Relaxed structures from a DFT study of a P vacancy near the interface of pseudomorphic In0.5Ga0.5As on InP(001)

They can include metastable forms and reference structures, such as a clean host or a free molecule. Learned potentials proposed many of the starting structures, and made any amorphous part.

A periodic cell (As56Ga24In72P39, charge +1), relaxed in HSE06:
191
Lattice="11.8138 0 0 0 11.8138 0 0 0 35.5036" pbc="T T T"
As 4.371 1.548 0.739
As 10.274 1.546 0.739
As 1.523 4.326 0.742
As 7.429 4.324 0.736
As 4.367 7.453 0.738
As 10.276 7.453 0.74
As 1.522 10.226 0.734
As 7.43 10.233 0.742
Ga 2.949 2.941 2.22
Ga 8.854 2.941 2.219
In 5.903 5.894 2.187
In 11.81 5.894 2.19
Ga 2.948 8.847 2.218
Ga 8.856 8.848 2.219
In 5.903 11.802 2.19
In 11.81 11.798 2.184
As 1.59 1.45 3.668
As 7.498 1.453 3.671
As 4.303 4.438 3.67
As 10.209 4.437 3.67
As 1.591 7.359 3.671
As 7.498 7.359 3.67
As 4.302 10.343 3.67
As 10.21 10.344 3.67
In 5.903 2.95 5.129
In 11.811 2.948 5.127
In 5.903 8.856 5.128
In 11.81 8.856 5.129
Ga 2.95 5.903 5.154
Ga 8.856 5.902 5.153
Ga 2.949 11.809 5.152
Ga 8.857 11.81 5.153
As 4.317 1.477 6.61
As 10.224 1.477 6.611
As 1.578 4.429 6.612
As 7.486 4.429 6.611
As 4.317 7.385 6.612
As 10.224 7.384 6.611
As 1.579 10.336 6.611
As 7.486 10.336 6.611
In 5.904 0.005 8.089
In 11.812 0.004 8.089
Ga 2.951 2.958 8.073
Ga 8.857 2.958 8.073
In 5.905 5.911 8.088
In 11.812 5.912 8.09
Ga 2.95 8.865 8.074
Ga 8.858 8.865 8.073
As 1.587 1.491 9.552
As 7.494 1.493 9.554
As 4.311 4.432 9.553
As 10.217 4.433 9.553
As 1.587 7.401 9.556
As 7.494 7.398 9.552
As 4.31 10.339 9.553
As 10.218 10.339 9.554
Ga 2.951 0.014 11.013
Ga 8.859 0.013 11.011
In 5.906 2.968 11.03
In 11.812 2.966 11.026
Ga 2.952 5.92 11.012
Ga 8.858 5.92 11.013
In -0.001 8.876 11.033
In 5.905 8.873 11.026
As 4.317 1.481 12.496
As 10.226 1.481 12.494
As 1.581 4.461 12.492
As 7.488 4.462 12.498
As 4.321 7.386 12.494
As 10.224 7.387 12.496
As 1.582 10.373 12.501
As 7.488 10.367 12.492
Ga 2.951 2.977 13.933
Ga 8.862 2.975 13.934
Ga 2.955 8.881 13.932
Ga 8.856 8.882 13.932
In 0 0.031 13.995
In 5.907 0.02 13.985
In -0.001 5.926 13.986
In 5.907 5.931 13.993
As 1.59 1.548 15.446
As 7.503 1.528 15.431
As 4.303 4.428 15.438
As 10.215 4.428 15.439
As 1.595 7.436 15.429
As 7.502 7.44 15.443
As 4.312 10.33 15.435
As 10.214 10.332 15.431
Ga 2.95 0.027 16.852
Ga 8.864 0.03 16.861
In 5.911 2.983 16.922
Ga 2.951 5.94 16.867
Ga 8.864 5.937 16.871
In 5.908 8.889 16.944
In 11.81 8.882 16.923
In 0.003 3.007 16.955
As 1.54 10.454 18.35
As 4.361 1.412 18.35
As 10.275 1.413 18.362
As 1.514 4.618 18.399
As 7.443 4.556 18.359
As 4.356 7.322 18.375
As 10.282 7.32 18.376
As 7.477 10.444 18.372
In 5.929 0.037 19.921
In 2.959 3.019 19.873
In 8.867 2.995 19.907
In 2.904 8.865 19.921
In 11.79 11.803 19.94
In 5.906 5.938 19.956
In 8.897 8.884 19.954
In 0.006 6.025 20.051
P 1.432 1.549 21.367
P 7.366 1.538 21.396
P 10.354 4.441 21.42
P 4.421 4.45 21.414
P 7.379 7.427 21.418
P 4.459 10.303 21.388
P 10.386 10.334 21.471
P 1.426 7.576 21.566
In 3.187 0.268 22.597
In 8.856 0.039 22.829
In 2.908 5.936 22.849
In 5.928 3.014 22.889
In 11.791 2.973 22.925
In 8.892 5.956 22.867
In 5.944 8.889 22.924
In 0.1 9.17 23.219
P 10.367 1.416 24.345
P 4.438 7.367 24.328
P 4.455 1.496 24.37
P 1.485 4.439 24.354
P 7.433 4.444 24.354
P 10.37 7.428 24.358
P 7.433 10.347 24.354
In 0.074 11.496 25.538
In 2.902 2.919 25.838
In 8.885 2.906 25.821
In 5.912 5.859 25.836
In 11.782 5.887 25.804
In 5.939 11.786 25.805
In 8.855 8.818 25.857
In 3.103 8.646 26.023
P 1.418 1.305 27.14
P 7.379 1.458 27.286
P 4.412 4.389 27.284
P 10.339 4.398 27.285
P 1.429 7.333 27.329
P 7.364 7.347 27.304
P 4.434 10.346 27.293
P 10.363 10.312 27.255
In 11.812 2.842 28.683
In 8.879 11.791 28.741
In 5.898 2.925 28.772
In 2.952 5.845 28.799
In 8.857 5.868 28.775
In 5.91 8.825 28.791
In 11.784 8.86 28.791
In 2.905 11.805 28.755
P 4.406 1.45 30.218
P 10.334 1.45 30.223
P 1.454 4.336 30.194
P 7.379 4.392 30.236
P 4.411 7.361 30.239
P 10.323 7.357 30.236
P 1.478 10.306 30.242
P 7.398 10.313 30.219
In 2.944 2.919 31.73
In 8.86 2.923 31.727
In 5.903 5.879 31.703
In 11.81 5.853 31.674
In 2.944 8.834 31.744
In 8.853 8.832 31.735
In 5.899 11.787 31.684
In 11.807 11.789 31.703
P 1.464 1.431 33.188
P 7.37 1.429 33.174
P 4.423 4.423 33.178
P 10.336 4.422 33.18
P 1.458 7.32 33.17
P 7.37 7.34 33.185
P 4.432 10.335 33.181
P 10.334 10.333 33.184
In 5.902 2.93 34.638
In 11.809 2.932 34.647
In 5.902 8.841 34.646
In 11.808 8.829 34.635
In 2.947 5.883 34.689
In 8.858 5.885 34.689
In 2.951 11.792 34.693
In 8.852 11.793 34.69

A periodic cell (As56Ga24In72P39, charge -1), relaxed in HSE06:
191
Lattice="11.8138 0 0 0 11.8138 0 0 0 35.5036" pbc="T T T"
As 4.378 1.565 0.723
As 10.283 1.564 0.717
As 1.53 4.342 0.723
As 7.437 4.341 0.714
As 4.375 7.47 0.717
As 10.28 7.47 0.723
As 1.53 10.248 0.71
As 7.437 10.248 0.723
In 0.004 0 2.162
In 5.908 0 2.17
Ga 2.954 2.953 2.2
Ga 8.86 2.954 2.196
In 0 5.907 2.169
In 5.908 5.906 2.164
Ga 2.95 8.859 2.194
Ga 8.859 8.86 2.201
As 1.597 1.461 3.66
As 7.505 1.462 3.66
As 4.311 4.447 3.66
As 10.216 4.445 3.659
As 1.597 7.368 3.66
As 7.503 7.367 3.66
As 4.307 10.352 3.657
As 10.219 10.355 3.658
Ga 2.953 0 5.144
Ga 8.862 0.001 5.145
In 0 2.954 5.121
In 5.907 2.954 5.121
Ga 2.954 5.908 5.146
Ga 8.86 5.907 5.145
In 0 8.862 5.12
In 5.906 8.861 5.12
As 4.323 1.478 6.609
As 10.23 1.478 6.611
As 1.584 4.431 6.609
As 7.491 4.431 6.61
As 4.323 7.386 6.611
As 10.23 7.385 6.609
As 1.584 10.338 6.61
As 7.491 10.338 6.61
In 0 0 8.096
In 5.906 0.001 8.096
Ga 2.954 2.954 8.079
Ga 8.861 2.955 8.079
In 0 5.909 8.095
In 5.908 5.908 8.095
Ga 2.954 8.863 8.08
Ga 8.862 8.861 8.079
As 1.591 1.486 9.56
As 7.498 1.486 9.56
As 4.317 4.423 9.56
As 10.222 4.425 9.561
As 1.592 7.393 9.56
As 7.5 7.392 9.56
As 4.314 10.332 9.563
As 10.225 10.329 9.563
Ga 2.951 0.004 11.035
Ga 8.86 0.002 11.029
In 0 2.955 11.048
Ga 2.955 5.909 11.029
Ga 8.861 5.909 11.033
In 5.908 8.862 11.047
In 5.909 2.956 11.051
In 0.005 8.862 11.054
As 4.323 1.465 12.513
As 10.228 1.464 12.509
As 1.585 4.448 12.508
As 7.492 4.448 12.517
As 4.325 7.369 12.508
As 10.23 7.37 12.514
As 1.585 10.357 12.521
As 7.491 10.355 12.509
In 5.906 0 14.023
In 11.8 -0.001 14.029
Ga 2.951 2.958 13.963
Ga 8.862 2.952 13.969
In 0.002 5.906 14.022
In 5.906 5.911 14.025
Ga 2.967 8.865 13.966
Ga 8.861 8.866 13.964
As 1.595 7.427 15.45
As 1.599 1.502 15.453
As 7.503 1.503 15.464
As 4.304 4.407 15.462
As 10.223 4.395 15.464
As 7.504 7.423 15.46
As 4.332 10.297 15.473
As 10.194 10.315 15.475
Ga 2.951 5.931 16.902
Ga 8.866 5.917 16.898
Ga 2.951 11.801 16.898
Ga 8.826 11.808 16.947
In 0.002 2.936 16.978
In 5.901 2.95 16.967
In 0.005 8.877 16.969
In 5.947 8.874 17.015
As 10.285 1.349 18.408
As 4.375 1.357 18.381
As 1.541 4.533 18.372
As 7.447 4.529 18.37
As 4.357 7.325 18.402
As 10.267 7.319 18.386
As 1.541 10.437 18.401
As 7.449 10.436 18.508
In 2.96 2.945 19.919
In 8.844 2.933 19.93
In 5.92 5.932 19.972
In 11.807 5.923 19.971
In 2.955 8.894 20.012
In 8.971 8.896 20.066
In 0.001 11.784 20.057
In 5.795 11.782 20.107
P 7.4 1.449 21.432
P 1.448 1.552 21.417
P 4.485 4.371 21.384
P 10.292 4.453 21.388
P 1.487 7.367 21.429
P 7.349 7.459 21.431
P 10.558 10.221 21.64
P 4.22 10.419 21.638
In 2.991 5.849 22.828
In 5.938 2.93 22.907
In 11.771 3.016 22.867
In 8.826 5.938 22.871
In 5.841 8.907 22.92
In 8.921 11.77 22.88
In 2.583 0.121 23.256
In 0.368 8.755 23.3
P 10.347 1.495 24.326
P 4.408 7.348 24.327
P 4.433 1.518 24.372
P 1.482 4.438 24.35
P 7.39 4.439 24.352
P 10.325 7.334 24.367
P 7.388 10.344 24.355
In 0.397 0.098 25.434
In 2.558 8.749 25.458
In 8.84 2.918 25.814
In 2.998 3.012 25.848
In 11.765 5.848 25.846
In 5.925 5.939 25.815
In 8.93 8.901 25.807
In 5.837 11.771 25.808
P 4.217 10.23 27.07
P 10.553 10.441 27.067
P 7.36 1.426 27.265
P 1.505 1.518 27.277
P 10.292 4.386 27.313
P 4.477 4.471 27.315
P 1.442 7.328 27.29
P 7.403 7.431 27.264
In 5.803 8.886 28.623
In 8.963 11.782 28.622
In 5.924 2.931 28.747
In 8.842 5.925 28.746
In 11.807 8.893 28.673
In 2.958 11.778 28.674
In 11.808 2.935 28.752
In 2.958 5.914 28.761
P 7.388 10.328 30.091
P 4.419 1.45 30.188
P 10.328 1.456 30.211
P 1.48 4.417 30.223
P 7.388 4.422 30.224
P 4.428 7.414 30.213
P 10.337 7.419 30.188
P 1.481 10.328 30.197
In 11.812 5.925 31.649
In 8.823 8.869 31.646
In 5.943 11.801 31.612
In 2.954 2.929 31.687
In 8.866 2.943 31.695
In 5.901 5.913 31.66
In 2.948 8.874 31.696
In 0.004 11.797 31.66
P 10.319 10.347 33.143
P 4.458 10.366 33.143
P 1.47 1.445 33.165
P 7.377 1.446 33.154
P 4.43 4.444 33.153
P 10.348 4.455 33.153
P 1.47 7.369 33.163
P 7.377 7.369 33.154
In 5.906 2.949 34.604
In 0.002 2.955 34.609
In 5.906 8.863 34.609
In 11.798 8.862 34.604
In 2.95 5.903 34.654
In 8.861 5.909 34.651
In 2.968 11.809 34.652
In 8.86 11.809 34.655

A periodic cell (As56Ga24In72P39, charge -2, net moment 1 μB), relaxed in HSE06:
191
Lattice="11.8138 0 0 0 11.8138 0 0 0 35.5036" pbc="T T T"
As 4.377 1.562 0.728
As 10.283 1.559 0.728
As 1.532 4.338 0.728
As 7.439 4.337 0.726
As 4.377 7.468 0.727
As 10.284 7.466 0.727
As 1.533 10.242 0.725
As 7.439 10.245 0.728
Ga 8.862 2.95 2.202
Ga 2.955 2.951 2.203
In 0.002 5.903 2.17
In 5.908 5.903 2.168
Ga 2.956 8.859 2.201
Ga 8.863 8.857 2.202
In 0.001 11.807 2.167
In 5.908 11.811 2.169
As 1.597 1.457 3.662
As 7.504 1.459 3.664
As 4.311 4.445 3.664
As 10.217 4.444 3.664
As 1.598 7.366 3.663
As 7.504 7.365 3.663
As 4.311 10.352 3.664
As 10.217 10.351 3.665
Ga 2.954 0 5.147
Ga 8.861 -0.001 5.147
In 0.002 2.952 5.121
In 5.908 2.953 5.122
Ga 2.954 5.907 5.147
Ga 8.861 5.906 5.147
In 0.002 8.859 5.122
In 5.908 8.86 5.122
As 4.322 1.478 6.61
As 10.23 1.478 6.61
As 1.584 4.431 6.61
As 7.491 4.431 6.61
As 4.322 7.385 6.61
As 10.23 7.385 6.61
As 1.584 10.338 6.61
As 7.491 10.338 6.61
In 0.001 0.003 8.095
In 5.907 0.003 8.095
Ga 2.953 2.956 8.078
Ga 8.861 2.956 8.078
In 0.001 5.91 8.096
In 5.907 5.909 8.095
Ga 2.953 8.863 8.079
Ga 8.86 8.863 8.078
As 1.591 1.488 9.557
As 7.497 1.49 9.557
As 4.314 4.426 9.557
As 10.221 4.426 9.556
As 1.59 7.397 9.559
As 7.497 7.396 9.556
As 4.315 10.332 9.556
As 10.221 10.334 9.556
Ga 2.954 0.004 11.027
Ga 8.86 0.006 11.028
In 0 2.959 11.047
In 5.906 2.959 11.049
Ga 2.953 5.911 11.029
Ga 8.859 5.912 11.027
In 5.906 8.864 11.048
In 11.812 8.869 11.05
As 4.32 1.466 12.504
As 10.228 1.467 12.504
As 1.583 4.453 12.504
As 7.489 4.456 12.505
As 4.321 7.373 12.505
As 10.226 7.373 12.502
As 1.582 10.363 12.506
As 7.489 10.36 12.503
In 0.005 0.019 14.024
In 5.906 0.006 14.021
Ga 2.95 2.958 13.96
Ga 8.859 2.963 13.958
In 0.001 5.919 14.019
In 5.905 5.915 14.026
Ga 2.947 8.863 13.96
Ga 8.859 8.868 13.958
As 7.505 1.517 15.447
As 10.218 4.41 15.447
As 4.296 10.318 15.444
As 10.228 10.308 15.44
As 1.588 1.536 15.465
As 4.304 4.403 15.451
As 1.598 7.415 15.457
As 7.498 7.431 15.454
Ga 2.94 0.007 16.906
Ga 8.876 0.008 16.886
Ga 2.945 5.894 16.922
Ga 8.865 5.92 16.897
In 0.006 3.002 17.002
In 5.897 2.954 16.97
In 0.008 8.873 16.976
In 5.885 8.873 16.971
As 7.446 10.45 18.349
As 4.344 1.399 18.386
As 10.29 1.391 18.376
As 7.443 4.536 18.369
As 4.344 7.297 18.388
As 10.29 7.288 18.384
As 1.539 10.442 18.397
As 1.539 4.555 18.46
In 8.876 2.974 19.937
In 8.85 8.866 19.924
In 0.012 0.029 20.032
In 5.906 0.012 19.976
In 2.907 2.896 20.037
In 5.889 5.903 19.99
In 2.938 8.86 19.999
In 0.032 6.011 20.096
P 7.347 1.548 21.402
P 4.393 4.441 21.441
P 10.383 4.397 21.431
P 7.407 7.37 21.407
P 4.494 10.294 21.398
P 10.29 10.348 21.389
P 1.548 1.349 21.564
P 1.393 7.595 21.596
In 8.832 0.04 22.847
In 0.033 2.895 22.916
In 5.864 2.966 22.931
In 8.897 5.897 22.893
In 2.921 5.984 22.899
In 5.934 8.828 22.894
In 11.805 9.298 23.218
In 2.91 11.386 23.176
P 4.415 1.419 24.321
P 10.346 7.415 24.328
P 10.369 1.404 24.363
P 1.484 4.436 24.355
P 7.389 4.436 24.357
P 4.391 7.452 24.382
P 7.395 10.344 24.35
In 0.014 11.326 25.506
In 2.906 9.319 25.551
In 5.934 0.036 25.822
In 2.925 2.868 25.792
In 8.909 2.944 25.798
In 5.855 5.907 25.802
In 0.033 5.976 25.803
In 8.833 8.812 25.825
P 1.391 1.278 27.106
P 1.564 7.534 27.143
P 7.416 1.504 27.296
P 4.389 4.399 27.262
P 10.384 4.439 27.262
P 7.356 7.337 27.3
P 10.29 10.29 27.31
P 4.497 10.363 27.314
In 0.036 2.856 28.63
In 2.94 0.005 28.687
In 5.895 2.96 28.733
In 8.879 5.88 28.736
In 2.92 5.962 28.652
In 0.021 8.828 28.697
In 5.916 8.848 28.757
In 8.862 11.807 28.751
P 1.481 4.399 30.138
P 4.41 1.479 30.209
P 10.353 1.48 30.211
P 7.39 4.414 30.226
P 4.411 7.373 30.214
P 10.35 7.374 30.215
P 1.485 10.322 30.203
P 7.395 10.321 30.246
In 0.01 5.862 31.628
In 8.871 2.94 31.692
In 2.949 2.97 31.668
In 5.903 5.904 31.66
In 8.883 8.85 31.7
In 2.946 8.854 31.688
In 0.014 11.802 31.653
In 5.891 11.807 31.658
P 7.377 1.446 33.164
P 1.478 1.461 33.159
P 4.434 4.445 33.168
P 10.348 4.44 33.169
P 1.467 7.337 33.153
P 7.382 7.357 33.168
P 4.428 10.349 33.173
P 10.358 10.353 33.175
In 0.005 2.943 34.614
In 5.909 2.947 34.61
In 0.01 8.842 34.609
In 5.91 8.856 34.612
In 2.951 0.001 34.657
In 2.954 5.903 34.658
In 8.864 5.9 34.657
In 8.863 11.806 34.657

A periodic cell (As56Ga24In72P39, charge -3), relaxed in HSE06:
191
Lattice="11.8138 0 0 0 11.8138 0 0 0 35.5036" pbc="T T T"
As 4.376 1.563 0.733
As 10.284 1.561 0.738
As 1.533 4.34 0.734
As 7.44 4.339 0.739
As 4.377 7.473 0.738
As 10.285 7.47 0.733
As 1.534 10.245 0.74
As 7.44 10.246 0.733
In 5.908 -0.001 2.169
Ga 2.955 2.953 2.204
Ga 8.863 2.951 2.208
In 0.002 5.905 2.17
In 5.908 5.906 2.172
Ga 2.957 8.861 2.209
Ga 8.863 8.858 2.204
In 0.001 11.809 2.174
As 1.598 1.459 3.667
As 7.504 1.459 3.667
As 4.31 4.447 3.668
As 10.218 4.447 3.668
As 1.597 7.366 3.668
As 7.505 7.367 3.667
As 4.312 10.355 3.669
As 10.216 10.352 3.669
Ga 2.954 0.002 5.149
Ga 8.86 0 5.148
In 0.002 2.953 5.122
In 5.907 2.953 5.122
Ga 2.953 5.907 5.148
Ga 8.861 5.907 5.149
In 0 8.859 5.123
In 5.908 8.861 5.123
As 4.323 1.479 6.61
As 10.229 1.478 6.608
As 1.584 4.432 6.609
As 7.49 4.431 6.609
As 4.322 7.385 6.608
As 10.229 7.385 6.611
As 1.584 10.338 6.609
As 7.491 10.338 6.609
In -0.001 0.003 8.094
In 5.907 0.002 8.095
Ga 2.952 2.956 8.077
Ga 8.86 2.955 8.076
In 0 5.909 8.095
In 5.906 5.909 8.094
Ga 2.953 8.861 8.076
Ga 8.859 8.863 8.077
As 1.59 1.489 9.551
As 7.497 1.489 9.553
As 4.313 4.426 9.552
As 10.221 4.423 9.551
As 1.59 7.396 9.553
As 7.495 7.397 9.551
As 4.316 10.33 9.55
As 10.219 10.333 9.55
Ga 2.953 0.002 11.019
Ga 8.859 0.004 11.026
In 5.904 2.958 11.045
In 11.812 2.957 11.046
Ga 2.952 5.91 11.026
Ga 8.858 5.911 11.02
In 5.905 8.863 11.048
In 11.811 8.867 11.044
As 4.319 1.461 12.491
As 10.228 1.463 12.497
As 1.582 4.452 12.497
As 7.487 4.456 12.492
As 4.318 7.371 12.499
As 10.226 7.37 12.49
As 1.581 10.363 12.49
As 7.489 10.359 12.497
Ga 8.856 2.962 13.949
In 0.007 0.011 14.019
In 5.901 0.005 14.018
Ga 2.95 2.952 13.952
In 5.905 5.912 14.02
In 11.812 5.918 14.016
Ga 2.942 8.865 13.953
Ga 8.86 8.863 13.952
As 7.5 1.52 15.432
As 4.307 4.394 15.434
As 10.213 4.409 15.433
As 1.593 7.421 15.445
As 7.5 7.426 15.441
As 4.291 10.316 15.433
As 10.231 10.301 15.428
As 1.592 1.526 15.451
Ga 2.941 0.004 16.91
Ga 8.872 0.006 16.869
Ga 2.946 5.892 16.898
Ga 8.862 5.916 16.896
In 0.002 2.992 16.982
In 5.897 2.952 16.973
In 0.002 8.868 16.985
In 5.886 8.871 16.96
As 7.442 10.451 18.324
As 4.349 1.397 18.386
As 10.271 1.401 18.35
As 1.538 4.548 18.413
As 7.443 4.533 18.369
As 4.361 7.275 18.358
As 10.278 7.28 18.383
As 1.538 10.439 18.392
In 8.828 8.866 19.925
In 5.922 0.008 19.979
In 11.802 0.042 20.009
In 2.907 2.923 20.019
In 8.867 2.968 19.955
In 5.894 5.901 20.005
In 2.955 8.831 19.971
In 0.029 5.969 20.074
P 7.356 1.535 21.426
P 4.401 4.438 21.449
P 10.372 4.391 21.442
P 7.396 7.375 21.428
P 4.5 10.281 21.358
P 10.28 10.348 21.354
P 1.53 1.389 21.504
P 1.404 7.543 21.527
In 8.873 0.029 22.871
In 0.025 2.876 22.929
In 8.914 5.92 22.923
In 2.924 5.995 22.905
In 5.896 8.836 22.911
In 5.846 2.94 22.96
In 0.151 9.395 23.113
In 2.762 11.292 23.073
P 4.348 1.361 24.275
P 10.413 7.479 24.274
P 7.392 10.343 24.349
P 10.449 1.329 24.415
P 1.482 4.435 24.354
P 7.387 4.435 24.362
P 4.313 7.52 24.424
In 0.2 11.212 25.641
In 2.756 9.424 25.687
In 5.901 0.035 25.796
In 2.934 2.859 25.78
In 8.936 2.914 25.777
In 5.832 5.939 25.782
In 0.022 5.992 25.783
In 8.87 8.818 25.795
P 1.409 1.335 27.177
P 1.545 7.492 27.202
P 7.407 1.497 27.278
P 4.395 4.403 27.256
P 10.379 4.444 27.255
P 7.367 7.351 27.28
P 10.279 10.284 27.341
P 4.511 10.378 27.352
In 2.96 0.034 28.714
In 0.039 2.898 28.655
In 5.904 2.964 28.716
In 2.922 5.938 28.671
In 8.871 5.883 28.718
In 11.813 8.813 28.72
In 8.847 11.81 28.749
In 5.937 8.852 28.757
P 4.431 1.5 30.237
P 10.346 1.489 30.214
P 1.483 4.41 30.187
P 7.391 4.418 30.227
P 4.42 7.374 30.217
P 10.331 7.362 30.24
P 1.485 10.326 30.207
P 7.398 10.325 30.271
In 0.011 11.807 31.645
In 8.87 2.944 31.692
In 2.954 2.971 31.689
In 0.006 5.873 31.651
In 5.905 5.906 31.659
In 2.95 8.858 31.68
In 8.882 8.852 31.714
In 5.895 11.811 31.672
P 1.475 1.457 33.17
P 7.381 1.452 33.18
P 10.345 4.44 33.185
P 4.44 4.454 33.185
P 1.471 7.349 33.167
P 7.38 7.356 33.183
P 4.426 10.351 33.183
P 10.362 10.359 33.185
In 0.004 2.943 34.618
In 5.911 2.951 34.618
In 0.013 8.851 34.615
In 5.907 8.858 34.615
In 2.948 -0.001 34.662
In 2.955 5.91 34.663
In 8.862 5.901 34.665
In 8.866 11.81 34.661

A periodic cell (As56Ga24In72P39, net moment 1 μB), relaxed in HSE06:
191
Lattice="11.8138 0 0 0 11.8138 0 0 0 35.5036" pbc="T T T"
As 10.279 1.55 0.732
As 4.376 1.552 0.734
As 1.528 4.329 0.736
As 7.435 4.327 0.73
As 4.372 7.456 0.731
As 10.281 7.455 0.734
As 1.528 10.23 0.727
As 7.435 10.237 0.736
Ga 2.953 2.944 2.213
Ga 8.859 2.943 2.212
In -0.001 5.896 2.184
In 5.906 5.896 2.179
Ga 2.952 8.85 2.211
Ga 8.86 8.85 2.213
In 0 11.8 2.177
In 5.906 11.804 2.184
As 1.593 1.453 3.665
As 7.501 1.456 3.668
As 4.306 4.441 3.667
As 10.212 4.439 3.667
As 1.594 7.362 3.668
As 7.5 7.361 3.667
As 4.305 10.346 3.667
As 10.214 10.347 3.667
In 11.812 2.95 5.126
In 5.905 2.951 5.128
In 5.905 8.858 5.127
In 11.812 8.858 5.128
Ga 2.951 5.905 5.152
Ga 8.858 5.904 5.152
Ga 2.95 11.811 5.151
Ga 8.859 11.812 5.152
As 4.317 1.479 6.61
As 10.224 1.48 6.612
As 1.579 4.432 6.611
As 7.486 4.432 6.611
As 4.317 7.387 6.612
As 10.224 7.386 6.611
As 1.579 10.339 6.611
As 7.486 10.339 6.611
In 5.903 0.006 8.094
In 11.811 0.006 8.093
Ga 2.95 2.96 8.076
Ga 8.856 2.96 8.077
In 5.904 5.913 8.093
In 11.811 5.914 8.094
Ga 2.949 8.867 8.078
Ga 8.857 8.867 8.077
As 1.585 1.495 9.555
As 7.491 1.496 9.556
As 4.309 4.433 9.556
As 10.215 4.434 9.556
As 1.584 7.404 9.558
As 7.492 7.401 9.555
As 4.308 10.341 9.557
As 10.216 10.34 9.556
Ga 2.947 0.016 11.022
Ga 8.855 0.015 11.02
In 5.902 2.969 11.041
In 11.81 2.968 11.036
Ga 2.949 5.921 11.02
Ga 8.854 5.921 11.021
In 5.902 8.874 11.036
In 11.81 8.879 11.043
As 4.313 1.482 12.502
As 10.222 1.481 12.499
As 1.577 4.464 12.498
As 7.483 4.465 12.504
As 4.316 7.387 12.5
As 10.22 7.388 12.5
As 1.576 10.377 12.507
As 7.484 10.37 12.498
Ga 2.945 2.977 13.948
Ga 8.857 2.975 13.945
Ga 2.95 8.882 13.944
Ga 8.852 8.883 13.946
In 5.901 0.02 14
In 11.807 0.033 14.012
In 5.9 5.931 14.009
In 11.809 5.93 14.001
As 7.497 1.529 15.439
As 4.295 4.429 15.448
As 10.212 4.427 15.443
As 1.59 7.439 15.44
As 7.494 7.444 15.45
As 4.304 10.331 15.443
As 10.207 10.332 15.442
As 1.584 1.549 15.457
Ga 2.94 0.025 16.876
Ga 8.851 0.026 16.881
In 5.899 2.977 16.94
Ga 2.94 5.938 16.891
Ga 8.858 5.937 16.88
In 11.812 8.893 16.945
In 0 3.013 16.976
In 5.9 8.894 16.963
As 4.352 1.41 18.362
As 10.274 1.409 18.364
As 1.522 4.603 18.423
As 7.435 4.557 18.36
As 4.34 7.332 18.387
As 10.278 7.321 18.374
As 1.537 10.456 18.374
As 7.443 10.464 18.392
In 2.941 2.974 19.93
In 8.86 2.989 19.909
In 8.879 8.889 19.942
In 5.869 0.025 19.982
In 11.811 0.03 19.975
In 5.893 5.939 19.961
In 2.93 8.894 19.973
In 0.007 6.03 20.055
P 1.484 1.497 21.429
P 7.357 1.539 21.393
P 10.347 4.442 21.409
P 4.415 4.452 21.416
P 7.376 7.424 21.412
P 10.366 10.343 21.444
P 4.397 10.36 21.464
P 1.414 7.582 21.577
In 8.846 0.039 22.827
In 5.895 2.986 22.893
In 11.805 2.955 22.879
In 2.896 5.932 22.856
In 8.867 5.931 22.864
In 5.925 8.91 22.884
In 2.853 11.774 23.017
In 0.019 9.148 23.214
P 10.38 1.415 24.325
P 4.447 1.483 24.344
P 1.486 4.417 24.35
P 7.425 4.419 24.344
P 4.458 7.359 24.314
P 7.423 10.344 24.349
P 10.332 7.387 24.36
In 0.133 11.457 25.415
In 5.938 0.012 25.78
In 2.939 2.898 25.822
In 8.902 2.901 25.804
In 5.928 5.853 25.824
In 11.794 5.877 25.786
In 8.859 8.829 25.848
In 3.156 8.657 26.008
P 1.419 1.291 27.109
P 10.396 10.331 27.216
P 7.401 1.459 27.286
P 4.418 4.396 27.282
P 10.353 4.395 27.281
P 7.372 7.349 27.3
P 1.446 7.35 27.298
P 4.465 10.358 27.295
In 0.016 2.827 28.655
In 2.907 11.81 28.728
In 8.907 11.783 28.715
In 5.911 2.928 28.753
In 2.956 5.857 28.777
In 8.869 5.868 28.758
In 5.924 8.829 28.784
In 11.791 8.869 28.757
P 10.347 1.45 30.215
P 4.414 1.451 30.204
P 1.462 4.339 30.177
P 7.389 4.396 30.23
P 4.418 7.366 30.234
P 10.338 7.362 30.221
P 1.486 10.307 30.229
P 7.416 10.317 30.212
In 2.954 2.924 31.709
In 8.871 2.923 31.71
In 0.005 5.853 31.655
In 5.91 5.882 31.689
In 2.95 8.838 31.729
In 8.867 8.833 31.719
In 0.004 11.789 31.688
In 5.908 11.789 31.666
P 1.473 1.436 33.178
P 7.377 1.432 33.165
P 4.431 4.426 33.171
P 10.345 4.425 33.171
P 1.465 7.322 33.161
P 7.379 7.344 33.177
P 4.441 10.339 33.173
P 10.344 10.335 33.178
In 0.002 2.934 34.634
In 5.909 2.932 34.626
In 0.001 8.83 34.625
In 5.909 8.844 34.634
In 2.953 5.885 34.677
In 8.865 5.887 34.676
In 2.958 11.796 34.68
In 8.858 11.794 34.677
